First-principles data

With PW91, we obtain for tetragonal ordered Pd₃Ga₀.₅Al₀.₅ in #123 (under 1.5 GPa) an electronic DOS in a window of about ±0.2 eV centered on the Fermi energy of 0.794 states/eV per atom.
Calculations on tetragonal La₂ScAlO₆ in #87 with DFT-PBEsol yield a lattice constant a of 5.494 angstrom, a lattice parameter c of 7.852 angstrom, a ρ_calc of 6.246 g cm⁻³, a mean nearest-neighbor separation of 2.030 angstrom, a minimum first-shell coordination distance d_min of Sc of 2.042 angstrom and a longest Sc–neighbour distance in the first coordination sphere of 2.070 angstrom.
Calculations on Cu2FeGeS4 in Fmm2 (+4.5% shear strain between [010] and [001]) with SevenNet-l3i5 (machine-learned potential) yield an elastic strain energy of 3.748 meV per atom and a shear stress of 1.429 GPa.
With DFT-PBE, we obtain for monoclinic YScIn₂N₄ in #8 an electron band mass of 0.14 mₑ.